When Mg1 O1 Sc3 [Pm3̄m] (sheared by +1.5% between the [110] and [001] axes) is calculated with LDA, the density of states within about 0.2 eV of the Fermi level is 0.602 states/eV per atom, the energy relative to the unstrained cell is 0.943 meV/atom and the shear stress is 1.170 GPa.

When CaScSb [P4/nmm] is calculated with AM05+SOC, the density of states within about 0.2 eV of the Fermi level is 1.117 states/eV per atom.

When Mo5 Nb3 [Im3̄m] is calculated with LDA (VWN), the density of states within about 0.2 eV of the Fermi level is 0.511 states/eV per atom.

When Sn1 Ti6 Zn1 [Pm3̄] is calculated with r2SCAN, the density of states within about 0.2 eV of the Fermi level is 1.129 states/eV per atom.

We ran r2SCAN on dihafnium silicide [P6₃/mmc] and found that its density of states within about 0.2 eV of the Fermi level is 0.352 states/eV per atom, its Drude plasma energy (mean over directions) is 2.261 eV, its Drude plasma energy (in the basal plane) is 1.939 eV, its resistivity times mean free path, ρλ (mean over directions) is 44.85 10⁻¹⁶ Ω m², its resistivity times mean free path, ρλ (in the basal plane) is 54.07 10⁻¹⁶ Ω m² and its resistivity times mean free path, ρλ (along c) is 33.45 10⁻¹⁶ Ω m².

We ran r2SCAN on Au1 Ge1 Rh2 [P4/mmm] (at the lattice parameters of Rh₂CuGe) and found that its density of states within about 0.2 eV of the Fermi level is 0.447 states/eV per atom and its mean Fermi velocity is 4.288 10⁵ m/s.

We ran PBEsol on Hf2 Rh1 Ru1 [Fm3̄m] (at the lattice parameters of Ti₂RuRh) and found that its density of states within about 0.2 eV of the Fermi level is 0.610 states/eV per atom, its mean Fermi velocity is 4.816 10⁵ m/s, its Drude plasma energy (mean over directions) is 6.060 eV and its resistivity times mean free path, ρλ (mean over directions) is 7.878 10⁻¹⁶ Ω m².

We ran BLYP on WC-type hafnium monosulfide [P6̄m2] (biaxially strained by -2.4% in the (112̄0) plane) and found that its density of states within about 0.2 eV of the Fermi level is 0.073 states/eV per atom, its energy relative to the unstrained cell is 16.48 meV/atom and its mean in-plane stress, positive in tension is -6.251 GPa.

When Ta2SiGe [Amm2] is calculated with r2SCAN, the density of states within about 0.2 eV of the Fermi level is 0.554 states/eV per atom, the Drude plasma energy (mean over directions) is 5.426 eV and the resistivity times mean free path, ρλ (mean over directions) is 9.821 10⁻¹⁶ Ω m².

We ran r2SCAN on Au1 Pd1 Rh1 Zr1 [Pmmm] (ε = +1.6% along [010], all other strain components zero) and found that its density of states within about 0.2 eV of the Fermi level is 0.207 states/eV per atom, its mean Fermi velocity is 3.675 10⁵ m/s, its energy relative to the unstrained cell is 3.667 meV/atom and its uniaxial stress, positive in tension is 4.390 GPa.

We ran optB86b-vdW on TiCrN [P4/nmm] and found that its density of states within about 0.2 eV of the Fermi level is 0.594 states/eV per atom.

When Hf2C [R-3m] is calculated with LDA, the density of states within about 0.2 eV of the Fermi level is 0.508 states/eV per atom and the mean Fermi velocity is 4.082 10⁵ m/s.

We ran HSE06 on Mn1 Ta3 [P4/mmm] and found that its density of states within about 0.2 eV of the Fermi level is 0.770 states/eV per atom and its mean Fermi velocity is 5.719 10⁵ m/s.

We ran AM05 on Nb3 Ta4 [P6/mmm] (under biaxial strain of -3.6% in the (0001) plane, other dimensions fixed) and found that its density of states within about 0.2 eV of the Fermi level is 0.793 states/eV per atom, its energy relative to the unstrained cell is 73.76 meV/atom and its mean in-plane stress, positive in tension is -20.05 GPa.

We ran r²SCAN+D3(BJ) on niobium monoxide [Pm3̄m] (pressurized to 7.5 GPa) and found that its density of states within about 0.2 eV of the Fermi level is 0.328 states/eV per atom.

We ran PBEsol+SOC on Co6 Mo1 Ta1 [P6̄m2] (at the lattice parameters of TaMoRh₆) (remark: doubtful) and found that its density of states within about 0.2 eV of the Fermi level is 1.019 states/eV per atom, its largest spin moment on one atom is 0.688 μB and its largest orbital moment on one atom, in size is 0.040 μB.